First-principles data

According to PBEsol, YInN2 (P3m1) has an isotropic shear modulus μ (Hill approximation) of 94.49 GPa, a Young's modulus (Voigt–Reuss–Hill average) of 239.6 GPa, a maximum zone-centre phonon frequency ω_max of the modelled cell of 570.8 cm^-1, an energy per atom referenced to the P-3m1 atomic arrangement of -8.020 meV atom⁻¹, a ν_VRH of 0.268 and a polycrystalline P-wave velocity of 6.444 km s⁻¹.

According to MACE-MPA-0 (machine-learned potential), Gd₃YNi₄Sb₄ (P-43m, #215) (at 12 GPa) has a volume per atom of 19.8 A^3/atom.